DFT results

crystal, case, functional, result
second intermediate in the aqueous cleavage of the Si-O bond of Si(OH)3-OSi(CH3)3 (a cluster model of a silylated oxide or low-k film) by HF, "3 further explicit waters, etchant at 1 mol/L, associative path; at this point: adduct", ωB97M-V/SMD//B3LYP-D4, Si-O Wiberg bond order (bond to the leaving group) 0.41; q_IAO(central Si) 1.92 e; IAO charge q(O) of the leaving atom -0.83 e; Wiberg bond order (WBO) of the new silicon–fluorine bond 0.51
the intermediate in the aqueous cleavage of the Si-O bond of SiH(GeH3)2-OH (a cluster model of SiGe) by acid hydrolysis with H3O⁺, "3 further explicit waters, etchant at 1 mol/L, associative path; at this point: adduct", ωB97M-V/SMD//B3LYP-D4, Si-O Wiberg bond order (bond to the leaving group) 0.45; q_IAO(central Si) 0.68 e; IAO charge q(O) of the leaving atom -0.72 e
fourth transition state in the aqueous cleavage of the Si-O bond of Si(OSiH3)F2-OSiH3 (a cluster model of SiO2) by acid hydrolysis with H3O⁺, "1 further explicit water, etchant at 1 mol/L, associative path; at this point: Si-O breaks", ωB97M-V/SMD//B3LYP-D4, Si-O Wiberg bond order (bond to the leaving group) 0.22; q_IAO(central Si) 2.03 e; IAO charge q(O) of the leaving atom -0.84 e
"transition state 2 of the aqueous-phase Si(OH)3-OSi(OH)3 + HF reaction (Si–O scission, cluster model of SiO2)", "1 further explicit water, etchant at 1 mol/L, associative path; at this point: H transfer", ωB97M-V/SMD//B3LYP-D4, Si-O Wiberg bond order (bond to the leaving group) 0.56; q_IAO(central Si) 1.93 e; IAO charge q(O) of the leaving atom -1.05 e
first intermediate in HF-induced Si–O bond rupture in water for a Si(OH)2F–OSi(OH)3 cluster representing SiO2, "6 further explicit waters, etchant at 1 mol/L, associative path; at this point: adduct", ωB97M-V/SMD//B3LYP-D4, Si-O Wiberg bond order (bond to the leaving group) 0.66; q_IAO(central Si) 1.94 e; IAO charge q(O) of the leaving atom -1.03 e
intermediate in the aqueous cleavage of the Si-O bond of Si(CH3)(OH)2-OSiH3 (a cluster model of a low-k organosilicate) by F⁻, "1 further explicit water, etchant at 1 mol/L, associative path; at this point: adduct", ωB97M-V/SMD//B3LYP-D4, Si-O Wiberg bond order (bond to the leaving group) 0.50; q_IAO(central Si) 1.81 e; IAO charge q(O) of the leaving atom -1.02 e; Wiberg bond order (WBO) of the new silicon–fluorine bond 0.43
second transition state in the aqueous cleavage of the Si-O bond of Si(OH)3-OAl(OH)2(H2O) (a cluster model of a silicate of Al) by acid hydrolysis with H3O⁺, "3 further explicit waters, etchant at 1 mol/L, associative path; at this point: H transfer", ωB97M-V/SMD//B3LYP-D4, Si-O Wiberg bond order (bond to the leaving group) 0.56
"1st TS of Si-O scission in SiO2 wet etching (etchant H3PO4, water solvent, cluster model Si(OH)3-OSiH3)", "no further explicit waters, etchant at 1 mol/L, associative path; at this point: Si-O forms and H transfer", ωB97M-V/SMD//B3LYP-D4, Si-O Wiberg bond order (bond to the leaving group) 0.51; q_IAO(central Si) 1.89 e; IAO charge q(O) of the leaving atom -0.87 e; Wiberg bond index of the forming Si–O bond 0.45
first intermediate in the aqueous cleavage of the Si-O bond of Si(CF3)(OH)2-OSiH3 (a cluster model of a low-k film or a silane's monolayer) by water, "3 further explicit waters, in pure water, associative path; at this point: adduct", ωB97M-V/SMD//B3LYP-D4, Si-O Wiberg bond order (bond to the leaving group) 0.66; q_IAO(central Si) 1.75 e; IAO charge q(O) of the leaving atom -1.03 e
second intermediate in the aqueous cleavage of the Si-O bond of Si(OH)F2-OSi(OH)3 (a cluster model of SiO2) by two HF, "3 further explicit waters, etchant at 1 mol/L, its parts already together, associative path; at this point: adduct", ωB97M-V/SMD//B3LYP-D4, Si-O Wiberg bond order (bond to the leaving group) 0.69; q_IAO(central Si) 2.05 e; IAO charge q(O) of the leaving atom -1.03 e
third transition state in the aqueous cleavage of the Si-O bond of Si(CH2CH2CF3)(OH)2-OSiH3 (a cluster model of a low-k film or a silane's monolayer) by HF, "3 further explicit waters, etchant at 1 mol/L, associative path; at this point: Si-O breaks", ωB97M-V/SMD//B3LYP-D4, Si-O Wiberg bond order (bond to the leaving group) 0.17; q_IAO(central Si) 1.87 e; IAO charge q(O) of the leaving atom -0.88 e
second transition state in the aqueous cleavage of the Si-O bond of Si(OH)2-O in the ring Si(OH)2O(SiH2O)2 (a cluster model of strained SiO2) by H2F3⁻, "3 further explicit waters, etchant at 1 mol/L, associative path; at this point: Si-O breaks and H transfer", ωB97M-V/SMD//B3LYP-D4, Si-O Wiberg bond order (bond to the leaving group) 0.28; q_IAO(central Si) 1.94 e; IAO charge q(O) of the leaving atom -0.94 e
intermediate 3 for Si-O bond breaking by aqueous F⁻ in the SiO2 model cluster SiF3-OSi(OH)3, "6 further explicit waters, etchant at 1 mol/L, associative path; at this point: adduct", ωB97M-V/SMD//B3LYP-D4, Si-O Wiberg bond order (bond to the leaving group) 0.55; q_IAO(central Si) 1.95 e; IAO charge q(O) of the leaving atom -1.04 e
second transition state in the aqueous cleavage of the Si-O bond of Si(OH)2-O in the ring Si(OH)2O(SiH2O)4 (a cluster model of SiO2) by HO2⁻ (keeping its O-O bond), "3 further explicit waters, etchant at 1 mol/L, associative path; at this point: Si-O breaks", ωB97M-V/SMD//B3LYP-D4, Si-O Wiberg bond order (bond to the leaving group) 0.20; q_IAO(central Si) 1.88 e; IAO charge q(O) of the leaving atom -1.02 e
the second intermediate in the aqueous cleavage of the Si-O bond of Si(OH)2F-OH by H2F3⁻, "3 further explicit waters, etchant at 1 mol/L, associative path; at this point: adduct", ωB97M-V/SMD//B3LYP-D4, Si-O Wiberg bond order (bond to the leaving group) 0.42; q_IAO(central Si) 1.97 e; IAO charge q(O) of the leaving atom -0.73 e
fourth intermediate in the aqueous cleavage of the Si-O bond of SiF3-OAl(OH)2(H2O) (a cluster model of a silicate of Al) by HF with H3O⁺, "3 further explicit waters, etchant at 1 mol/L, its parts already together, associative path; at this point: adduct", ωB97M-V/SMD//B3LYP-D4, Si-O Wiberg bond order (bond to the leaving group) 0.44; q_IAO(central Si) 1.97 e; IAO charge q(O) of the leaving atom -0.85 e
the first transition state in the aqueous cleavage of the Si-O bond of Si(C6H5)(OH)2-OSiH3 (a cluster model of a low-k film or a silane's monolayer) by F⁻, "3 further explicit waters, etchant at 1 mol/L, associative path; at this point: Si-F forms", ωB97M-V/SMD//B3LYP-D4, Si-O Wiberg bond order (bond to the leaving group) 0.61; q_IAO(central Si) 1.80 e; IAO charge q(O) of the leaving atom -1.03 e; Wiberg bond index of the forming Si–F bond 0.25
the fourth intermediate in the aqueous cleavage of the Si-O bond of SiF3-OHf(OH)3 (a cluster model of a silicate of Hf) by water (helped by H3PO4), "3 further explicit waters, etchant at 1 mol/L, associative path; at this point: adduct", ωB97M-V/SMD//B3LYP-D4, Si-O Wiberg bond order (bond to the leaving group) 0.42; q_IAO(central Si) 1.94 e; IAO charge q(O) of the leaving atom -0.79 e